Simulation summary

β-Si3N4 (P63/m), As on N's site, charge -1, spin 1/2, on the N site with 3 Si at a mean 1.74 Å, about C1 symmetry, nucleus: N with 3 Si at 1.70 to 1.77 Å, 1.77 Å from the atom with the most spin by HSE06 (remark: this charge is never the stable one) → p-projected spin magnetization within the atom's PAW sphere 0.020 electrons